Simulation summary

At the r²SCAN+rVV10 level, monoclinic As3Ba (space group #14) shows an effective mass of electrons at an angle of 17° to the crystallographic a axis of 0.37 mₑ, an effective electron mass at 17° to the ab-plane normal of 0.91 mₑ and an electron effective mass along b of 2.6 mₑ.

At the HSE06 hybrid DFT level, cubic Cu4InLa (space group #216) shows a theoretical E_gap of 0.3 eV.